DFT results

PBEsol predicts that a neutral Pt-on-Br antisite in Cs2PtCl2Br2 [Pmm2] (supercell size: 28 atoms) has a net μ_spin per cell of 1 μ_B and a largest single-site spin moment (m_max) of 0.554 μ_B.
AK13 predicts that a neutral vacant Ta site (site 1 of 2) in MgZrTa2O8 [P2] (supercell size: 24 atoms) has a net μ_spin per cell of 4.999 μ_B and a largest single-site spin moment (m_max) of 0.984 μ_B.
PBEsol predicts that a neutral vacant O site (next to 1 Hf and 2 Ti) in Hf2TiGeO8 [P2/m] (supercell size: 24 atoms) (remark: doubtful: the moment doesn't fit the electron count, so bands are partly filled on this k-mesh) has a net μ_spin per cell of 1.68 μ_B and a largest single-site spin moment (m_max) of 0.396 μ_B.
r2SCAN gives a Re-for-Si substitution in HP3-silicon disulfide (1/8 substitution) a net μ_spin per cell of 0.998 μ_B, a largest single-site spin moment (m_max) of 0.671 μ_B and a median optical transition energy of 6.269 eV.
mBEEF predicts that a Ge-for-O substitution (site 3 of 4) in NbVO5 [Pnma] (1/20 substitution) has a net μ_spin per cell of 2 μ_B.
PBEsol gives a neutral O vacancy (next to 3 V) in SrV2O5 [P21/m] (32-atom cell) (remark: doubtful: it relaxed to a cell whose proportions differ from the given one's by over 8%) a net μ_spin per cell of 0.001 μ_B and a largest single-site spin moment (m_max) of 0.953 μ_B.
r2SCAN gives a neutral vacant I site (site 2 of 3) in CsBe2I5 [C2] (supercell size: 32 atoms) a net μ_spin per cell of 1.004 μ_B and a largest single-site spin moment (m_max) of 0.251 μ_B.
MVS gives a Hg-for-In substitution in hexagonal InGaO3 [P6_3/mmc] (1/8 substitution) a net μ_spin per cell of 1 μ_B and a largest single-site spin moment (m_max) of 0.175 μ_B.
PBEsol predicts that a Sn-for-Al substitution in In7AlAs3Sb5 [P3m1] (1/4 substitution) (remark: doubtful: the moment doesn't fit the electron count, so bands are partly filled on this k-mesh) has a net μ_spin per cell of 0.660 μ_B and a largest single-site spin moment (m_max) of 0.101 μ_B.
r2SCAN gives a Cu-for-Zn substitution in ZnIn2S2Se2 [P1] (1/5 substitution) a net μ_spin per cell of 1 μ_B and a largest single-site spin moment (m_max) of 0.331 μ_B.
PBEsol predicts that a neutral Mg vacancy (next to 12 Co, 1 Mg and 3 Nb) in Mg3NbCo8 [P3m1] (36-atom cell) (remark: doubtful) has a net μ_spin per cell of 25.41 μ_B.
PBEsol gives a neutral H vacancy (2-fold site) in Ba2CdH6 [I4/mmm] (36-atom cell) (remark: doubtful) a net μ_spin per cell of 0.481 μ_B and a largest single-site spin moment (m_max) of 0.008 μ_B.
r2SCAN predicts that V substituting for Si in C40 CrSi2 [P6222] (1 in 18) has a net μ_spin per cell of 1 μ_B and a largest single-site spin moment (m_max) of 0.759 μ_B.
PBEsol+U predicts that a Ti-for-Ga substitution (site 1 of 2) in SrGa4O7 [C2/c] (1/8 substitution) has a net μ_spin per cell of 1 μ_B and a largest single-site spin moment (m_max) of 0.897 μ_B.
r2SCAN predicts that a Fe-for-Ga substitution in hexagonal YGaO3 [P6_3cm] (1/6 substitution) has a net μ_spin per cell of 5 μ_B and a largest single-site spin moment (m_max) of 3.933 μ_B.
GAM gives an O-for-N substitution (site 1 of 4) in GaAl4BN6 [P3] (1/18 substitution) a net μ_spin per cell of 1 μ_B and a largest single-site spin moment (m_max) of 0.174 μ_B.